Simulation summary

Within scalar-relativistic ωB97M-V, an isolated pair of neutral Sb and Pt atoms (lowest electronic state found, spin-unrestricted) (remark: unlike r2SCAN's) is found to have a difference between the numbers of majority- and minority-spin electrons at 0.6 Å of 3 and a difference between the numbers of majority- and minority-spin electrons at 1.2 Å of 1.